DFT results

MACE-MPA-0 (machine-learned potential) gives B1 lithium hydride (-1.5% [110] uniaxial strain) a lowest Γ-point phonon frequency excluding acoustic modes (imaginary reported as negative) of 647.3 cm-1.

r2SCAN+D3(BJ) predicts that cubic SrTiO3 (Pm-3m) (+3% uniaxial strain along [001], other dimensions held) has a lowest Γ-point phonon frequency excluding acoustic modes (imaginary reported as negative) of -219.5 cm-1.